Computed values

crystal & symmetry & case & method & result \\
\hline
BiNa3O4 & I4/mmm, tetragonal & - & HSE06 & median photon energy hν for optical transitions 6.820 eV \\
PtCoY2C & P4/mmm, tetragonal & Zn incorporated on the Co sublattice (Zn_Co), 1 in 6 & r²SCAN & unit-cell parameter a 4.956 angstrom; lattice parameter c 3.600 angstrom; mean dopant-site bond length (CN = 2) 1.886 angstrom; atomic volume change ΔΩ/Ω0 1.024 % \\